Simulation summary

La4RhAsTe2 (P2/m) by r2SCAN+rVV10 -> average net Bader charge per La atom 1.55 e, average net Bader charge per Rh atom -1.84 e, average net Bader charge per As atom -1.74 e, average net Bader charge per Te atom -1.30 e